Simulation summary

Calculations on a (011) slab of Ba2CdH6P4O16 (space group P21/c) (BaHO2-terminated, with HO beneath) with DFT (r2SCAN) yield a surface energy σ of 0.43 J m-2. With r²SCAN+rVV10, we obtain for a random alloy of GexRu1−xTe (x = 0.633) (space group R3m) (remark: The cell didn't keep the structure that is given, since its atoms moved up to 1.5 Å from their sites, so its values are those of a distorted form) an average Ge–Te bond length of 3.06 Å and an average Ru–Te bond length of 2.81 Å. Calculations on a (111) slab of InCu4Tb (space group F-43m) (terminated by 3 Cu, with In beneath and, on the other side, Tb-terminated, with Cu beneath) with DFT (r2SCAN) yield an average surface energy of the two slab faces of 1.60 J m-2 and an average isotropic surface stress (positive = tensile) of 1.2 N/m. Calculations on a (11-20) slab of IrAl2In2Ba5O13Cl (space group P63/mmc) (terminated by 4 O, with Ba5In2Al2IrO5Cl beneath) with DFT (r2SCAN) yield a tensile surface stress τ averaged over in-plane directions of 0.7 N/m.